First-principles data

With the study of adsorption in HSE06 (starting from r2SCAN's structures), we obtain for the (001) surface of Zn3Mo2O9 [P21/m] a HSE06 adsorption energy of CO of -0.36 eV.
Calculations on a (112)-oriented CuAu-I ordered In0.5Ga0.5As surface with the study of adsorption in HSE06 (starting from r2SCAN's structures) yield a HSE06 adsorption energy of CO of -0.21 eV.
With the study of adsorption in HSE06 (starting from r2SCAN+rVV10's structures), we obtain for a (103)-oriented ordered Sb2Se1.5S1.5 surface [P2_1/m, No. 11] a HSE06 adsorption energy of CO of -0.01 eV.
Calculations on a (20-1)-oriented YCu2Te3 surface [C2/m, No. 12] with the study of adsorption in HSE06 (starting from r2SCAN's structures) yield a HSE06 adsorption energy of CO of -0.43 eV.
With the study of adsorption in HSE06 (starting from r2SCAN+rVV10's structures), we obtain for a (001)-oriented CsI2 surface [I4/mmm, No. 139] a HSE06 adsorption energy of CO of -0.09 eV.
Calculations on the (0001) surface of AlSiS [R-3m] with the study of adsorption in HSE06 (starting from r2SCAN+rVV10's structures) yield a HSE06 adsorption energy of CO of 0.01 eV.
Calculations on a (001)-oriented CuTe2I surface [P2_1/c, No. 14] with the study of adsorption in HSE06 (starting from r2SCAN+rVV10's structures) yield a HSE06 adsorption energy of CO of -0.03 eV.
Calculations on a (100)-oriented NaCl-type SrO surface with the study of adsorption in HSE06 (starting from r2SCAN+rVV10's structures) yield a HSE06 adsorption energy of CO of -0.74 eV.
With the study of adsorption in HSE06 (starting from r2SCAN's structures), we obtain for a (001)-oriented La2SnO surface [P4/nmm, No. 129] a HSE06 adsorption energy of CO of -0.41 eV.
With the study of adsorption in HSE06 (starting from r2SCAN's structures), we obtain for a (11-20)-oriented Ba12MgAu7 surface [R-3, No. 148] a HSE06 adsorption energy of CO of -1.25 eV.
Calculations on a (010)-oriented Zn2SnSiN4 surface [Pmn2_1, No. 31] with the study of adsorption in HSE06 (starting from r2SCAN's structures) yield a HSE06 adsorption energy of CO of -0.34 eV.
Calculations on a (100)-oriented Bi2SeS2 surface [Pnma, No. 62] (slab: large) with the study of adsorption in HSE06 (starting from r2SCAN+rVV10's structures) yield a HSE06 adsorption energy of CO of 0.03 eV.
Calculations on a (110)-oriented CdSnP2 chalcopyrite surface (slab: large) with the study of adsorption in HSE06 (starting from r2SCAN+rVV10's structures) yield a HSE06 adsorption energy of CO of -0.55 eV.
With the study of adsorption in HSE06 (starting from r2SCAN's structures), we obtain for the (10-11) surface of Mg3Pt4Ga [R3] a HSE06 adsorption energy of CO of -1.641 eV.
With the study of adsorption in HSE06 (starting from r2SCAN's structures), we obtain for a (210)-oriented ScPtGa surface [Pnma, No. 62] a HSE06 adsorption energy of CO of -1.182 eV.
With the study of adsorption in HSE06 (starting from r2SCAN+rVV10's structures), we obtain for a (-111)-oriented NaCu5Br12 surface [P-1, No. 2] a HSE06 adsorption energy of CO of -0.06 eV.
With the study of adsorption in HSE06 (starting from r2SCAN's structures), we obtain for a (100)-oriented TaVO5 surface [Pnma, No. 62] a HSE06 adsorption energy of CO of -0.39 eV.
With the study of adsorption in HSE06 (starting from r2SCAN+rVV10's structures), we obtain for the (110) surface of MgCd7Te8 [F-43m] a HSE06 adsorption energy of CO of -0.37 eV.
Calculations on a (11-20)-oriented CsUF6 surface [R-3, No. 148] with the study of adsorption in HSE06 (starting from r2SCAN+rVV10's structures) yield a HSE06 adsorption energy of CO of -0.08 eV.
Calculations on a (10-1)-oriented α-BiBr surface with the study of adsorption in HSE06 (starting from r2SCAN+rVV10's structures) yield a HSE06 adsorption energy of CO of 0.00 eV.
Calculations on a (111)-oriented Ba5Rh14B10 surface [Fmmm, No. 69] with the study of adsorption in HSE06 (starting from r2SCAN's structures) yield a HSE06 adsorption energy of CO of -2.785 eV.
Calculations on a (001)-oriented AsSe2 surface [C2, No. 5] (slab: large) with the study of adsorption in HSE06 (starting from r2SCAN+rVV10's structures) yield a HSE06 adsorption energy of CO of 0.00 eV.
With the study of adsorption in HSE06 (starting from r2SCAN's structures), we obtain for a (10-11)-oriented CaCd2Sb2 surface [P-3m1, No. 164] a HSE06 adsorption energy of CO of -0.35 eV.
With the study of adsorption in HSE06 (starting from r2SCAN+rVV10's structures), we obtain for a (11-20)-oriented wurtzite MgTe surface a HSE06 adsorption energy of CO of -0.36 eV.
Calculations on the (102) surface of BiZn2VO6 [P-1] with the study of adsorption in HSE06 (starting from r2SCAN's structures) yield a HSE06 adsorption energy of CO of -0.23 eV.
With the study of adsorption in HSE06 (starting from r2SCAN+rVV10's structures), we obtain for a (010)-oriented Ag3MnF7 surface [Cm, No. 8] a HSE06 adsorption energy of CO of -0.93 eV.
Calculations on a (112)-oriented ScPt2Si surface [Cmcm, No. 63] with the study of adsorption in HSE06 (starting from r2SCAN's structures) yield a HSE06 adsorption energy of CO of -1.46 eV.
Calculations on a (112)-oriented BaLa2ZnS5 surface [I4/mcm, No. 140] with the study of adsorption in HSE06 (starting from r2SCAN's structures) yield a HSE06 adsorption energy of CO of -0.35 eV.
Calculations on a (10-14)-oriented LiTbS2 surface [R-3m, No. 166] (slab: large) with the study of adsorption in HSE06 (starting from r2SCAN+rVV10's structures) yield a HSE06 adsorption energy of CO of -0.34 eV.
With the study of adsorption in HSE06 (starting from r2SCAN's structures), we obtain for a (021)-oriented La2MgCrO6 surface [P-1, No. 2] a HSE06 adsorption energy of CO of -0.81 eV.
Calculations on a (010)-oriented BaAg2GeTe4 surface [I222, No. 23] with the study of adsorption in HSE06 (starting from r2SCAN's structures) yield a HSE06 adsorption energy of CO of -0.22 eV.
Calculations on a (112)-oriented ordered Mg0.5Cd0.5Te surface [P-4m2, No. 115] with the study of adsorption in HSE06 (starting from r2SCAN+rVV10's structures) yield a HSE06 adsorption energy of CO of -0.36 eV.